{"formula": "fluorine incorporated in place of oxygen in a low-density amorphous InGaZnO4 network (mass density 5.24 g/cm³)", "case": "where the host O had bonds of 1.91 Å to Ga, 1.95 Å to Zn and 2.17 Å to In", "xc": "HSE06 (relaxed in HSE06)", "remark": "a learned potential made the glass; not checked against measurements; one site in one model", "reaction energy ΔE for V_O (charge 0) + ½F2 → filled site (charge +1) with E_F at the conduction band minimum (negative if favourable) [eV]": -4.11, "reaction energy ΔE for V_O (charge +2) + ½F2 → filled site (charge +1) with E_F at the conduction band minimum (negative if favourable) [eV]": -5.18}
{"formula": "amorphous SiO2 surface with 4.1 OH groups per nm²", "case": "band of the scissor of CH2 bonded to two C (mixed with the antisymmetric deformation of CH3 bonded to C; one mode per cell) at the reacting site after the step O-H* + Si(nPr)Cl3 → O-Si(nPr)Cl2* + HCl, 1.5 nm² supercell", "xc": "r2SCAN+rVV10", "remark": "one small patch, and a learned potential made the glass; the product may have lower forms", "band composition (share of the assigned motion) [%]": 72}
{"formula": "reaction Ru(CH3C(O)CHC(CH2)O)(acac)2* → Ru(acac)2* + CH3C(O)CHC(CH2)O* on Ru(0001) precovered with 15.7 Si per nm²", "case": "1.59 nm² cell, acac: acetylacetonate", "xc": "harmonic transition-state theory on optB88-vdW//rev-vdW-DF2", "remark": "the same calculation in rev-vdW-DF2 missed its lab check on clean surfaces' barriers; the search may have missed a lower arrangement of the layer", "base-10 logarithm of the forward reaction rate constant in s⁻¹ at 200 °C": 8.5, "base-10 logarithm of the forward reaction rate constant in s⁻¹ at 300 °C": 9.2, "base-10 logarithm of the forward reaction rate constant in s⁻¹ at 400 °C": 9.7, "log₁₀(k_−1/s⁻¹), reverse step, per site with θ = 1 for each reacting adsorbate, T = 300 °C": -11.7}
{"formula": "beta-Si3N4", "sg": "P63/m", "case": "interstitial P", "xc": "DD-RSH-CAM", "P–N nearest-neighbour bond length for charge +3 [Å]": 1.79, "P–N nearest-neighbour bond length for charge +2 [Å]": 1.87, "P–N nearest-neighbour bond length for charge +1 [Å]": 1.86, "P–N nearest-neighbour bond length for charge 0 [Å]": 1.89, "P–N nearest-neighbour bond length for charge -1 [Å]": 1.98, "P–Si nearest-neighbour bond length for charge -3 [Å]": 2.27}